Calculated properties

| Compound | Symmetry | Method | Result |
|---|---|---|---|
| hexagonal HfTi2TaN4 | #187 | r2SCAN | spread of SC gap Δ(k) over the FS, r2SCAN 42 %; ξ_clean (r²SCAN) 47 nm; London magnetic penetration depth of the defect-free crystal 71 nm; electron–phonon coupling constant times mean square phonon energy in r2SCAN 1000 meV²; logarithmic average phonon frequency ω_log in r2SCAN 29.4 meV |
| ScHf5N5 | C2/m | r2SCAN | spread of SC gap Δ(k) over the FS, r2SCAN 44 %; ξ_clean (r²SCAN) 213 nm; intrinsic London penetration depth calculated with r²SCAN 59 nm; electron–phonon coupling constant times mean square phonon energy in r2SCAN 670 meV²; logarithmic average phonon frequency ω_log in r2SCAN 22.2 meV |
| HgMo6S8 Chevrel phase | - | r2SCAN | spread of SC gap Δ(k) over the FS, r2SCAN 25 %; ξ_clean (r²SCAN) 4 nm; intrinsic London penetration depth calculated with r²SCAN 196 nm; electron–phonon coupling constant times mean square phonon energy in r2SCAN 483 meV²; logarithmic average phonon frequency ω_log in r2SCAN 10.4 meV |
| tetragonal Mo2Tc | #131 | r2SCAN | spread of SC gap Δ(k) over the FS, r2SCAN 24 %; ξ_clean (r²SCAN) 12 nm; intrinsic London penetration depth calculated with r²SCAN 66 nm; electron–phonon coupling constant times mean square phonon energy in r2SCAN 447 meV²; logarithmic average phonon frequency ω_log in r2SCAN 17.4 meV |
| Mg3B4O | P3m1 | r2SCAN | spread of SC gap Δ(k) over the FS, r2SCAN 178 %; ξ_clean (r²SCAN) 20 nm; intrinsic London penetration depth calculated with r²SCAN 58 nm; electron–phonon coupling constant times mean square phonon energy in r2SCAN 3172 meV²; logarithmic average phonon frequency ω_log in r2SCAN 56.8 meV |